First-principles data

According to rev-vdW-DF2, the reaction Rh(Cp)* + H* → Rh* + CpH* on Rh(111) (remark: this method puts whole depositions too far uphill) has an energy change of the surface reaction, each species adsorbed on its own of 0.70 eV.

According to r2SCAN+rVV10//rev-vdW-DF2, the reaction Ti(N(CH3)2)3(Cp)* + H* → Ti(N(CH3)2)3* + CpH* on Al-terminated γ-TiAl(110) (remark: this method puts whole depositions too far uphill; the slab's lower magnetic state isn't used) has an energy change of the surface reaction, each species adsorbed on its own of -0.37 eV.

According to optB88-vdW//r2SCAN+rVV10, the reaction [C4H9S]* + MoCl5 → Cl* + [C4H9S]MoCl4 at a full inhibitor layer of butanethiol (bound by BuSH + OH* → C4H9S* + H2O; 3.1 per nm²) on OH-terminated amorphous Ta2O5 (4.7 OH nm⁻²) (slab cell with a surface area of 1.27 nm²) (remark: not checked against measurements; one patch of a glass that a learned potential made; other bonds change too; the separated products may be too high; the slab has a lower form) has a reaction energy from the separated reactants to the separated products of -0.34 eV.

According to optB88-vdW//rev-vdW-DF2, decomposition of adsorbed CH3C to adsorbed CH3 and adsorbed atomic carbon on the Ru(10-11) surface (remark: not checked against measurements) has an energy change of the surface reaction, each species adsorbed on its own of 0.03 eV.

At the rev-vdW-DF2//r2SCAN+rVV10 level, the reaction Ru(tmm)(CO)3 → Ru(tmm)(CO)2* + CO* (Ru(tmm)(CO)3 = tricarbonyl(trimethylenemethane)ruthenium) at a full inhibitor layer of CF3COOH (bound by CF3COOH → C2O2F3* + ½ H2; 6.1 per nm²) on bare Cu(111) (1.48 nm² cell) (remark: not checked against measurements; a surface atom is drawn up, over an unknown barrier) shows a ΔE_rxn (separated reactants → adsorbed products) of 1.66 eV.

According to r2SCAN+rVV10//rev-vdW-DF2, the surface dissociation step H2(ad) → 2 H(ad) on molybdenum(110) with a pre-existing chlorine coverage of 8.9 atoms per nm² (lateral cell area: 1.12 nm²) (remark: not checked against measurements; the layer rearranges into a higher form than its reference, and a lower one may exist) has an energy change of the surface reaction, each species adsorbed on its own of -0.59 eV.

According to rev-vdW-DF2//r2SCAN+rVV10, the reaction MoF6 → MoF5* + F* (with one of the surface's O pulled off it and onto the Mo in the product's settled form) on OH-terminated amorphous HfO2 (6.7 OH nm⁻²) (slab cell with a surface area of 1.19 nm²) (remark: not checked against measurements; one patch of a glass that a learned potential made; other bonds change too) has a reaction energy to the adsorbed products relative to the separated reactants (annealed surface) of -2.69 eV.

At the HSE06-D3(BJ)//r2SCAN+rVV10 level, the reaction SiH4(g) → SiH3* + H* (dissociative adsorption) at the two atoms of one dimer (bare As and bare As) on adsorbate-free c(4×4)β GaAs(001) (dimer at the centre of its block, simulation cell of 1.28 nm²) (remark: not checked against measurements; other bonds change too) shows an E_rxn (product vs. separated reactants) of 0.49 eV.

At the rev-vdW-DF2//r2SCAN+rVV10 level, the etch step (*O)3Si(CH3) + HF(g) + NH3(g) → (*O)3SiF + CH4(g) + NH3(g) (HF replacing CH3, with NH3 as the proton's relay) on a-SiO2 with 4.1 Si-CH3 groups/nm² (initial d(Si-O) = 1.62, 1.64, 1.67 Å and d(Si-C) = 1.85 Å at the reacting Si, 1.85 Å bond broken, cell area 1.45 nm²) (remark: not checked against measurements; may include the release of crowding strain; one patch of a glass that a learned potential made; one site of one small amorphous model) shows a reaction energy from separated reactants to separated products of -1.55 eV, a reaction energy from separated reactants to adsorbed products of -1.98 eV and a total desorption energy of the two gaseous products of 0.42 eV.

According to r2SCAN+rVV10, the reaction In-O + H2O → In-OH + H-O of one molecule with one In-O bond in In2O3 glass (attack at the In of one InO5 unit, on a typical 2.15 Å bond whose leaving O is shared by 4 In at 96°, 102° and 110° to it) (remark: this method missed its lab check on reaction energies; a learned potential made the glass; other bonds change too; the search is unsure in glasses with a metal; the molecule falls apart with no barrier; the attacked bond doesn't fully break; counted from a lower form of the glass) has a reaction energy ΔE referenced to the isolated molecule and the bare glass, negative if favorable of 0.53 eV.

According to rev-vdW-DF2, the reaction Al(Me-amd)* → Al* + Me-amd* on Al/Sc-terminated Al3Sc(111) (Me-amd: N,N'-dimethylacetamidinate) (remark: this method puts whole depositions too far uphill) has an energy change of the surface reaction, each species adsorbed on its own of -0.13 eV.

At the optB88-vdW//rev-vdW-DF2 level, the reaction SiCl2I* → SiCl2* + I* on Mo/Si-terminated tetragonal MoSi2(110) (remark: not checked against measurements) shows an energy change of the surface reaction, each species adsorbed on its own of 0.08 eV.